{"compound": "stack of α-In2Se3-type In2S3 (fourfold side down), α-In2Se3-type In2S3 (fourfold side down) and α-In2Se3-type In2S3 (fourfold side up) (bottom to top) in AbBcA BcCaB CbAaC stacking", "system": "site letters run upward through the stack, cations lowercase and anions uppercase", "method": "rev-vdW-DF2 with spin-orbit coupling", "remark": "not checked against measurements; rough, as the gap is nearly or fully closed", "mean on-site electrostatic potential of layer 2 with respect to that of layer 1 (layers labeled from the bottom) [mV]": -1125.2, "mean on-site electrostatic potential of layer 3 with respect to that of layer 2 (layers labeled from the bottom) [mV]": 96.1}
{"compound": "WS2 multilayer (N = 4) with the atomic-plane sequence AbA CaC AbA BcB", "system": "site letters run upward through the stack, cations lowercase and anions uppercase", "method": "rev-vdW-DF2 with spin-orbit coupling", "remark": "not checked against measurements", "mean on-site electrostatic potential of layer 2 with respect to that of layer 1 (layers labeled from the bottom) [mV]": 67.9, "mean on-site electrostatic potential of layer 3 with respect to that of layer 2 (layers labeled from the bottom) [mV]": -60.2, "mean on-site electrostatic potential of layer 4 with respect to that of layer 3 (layers labeled from the bottom) [mV]": -68.4}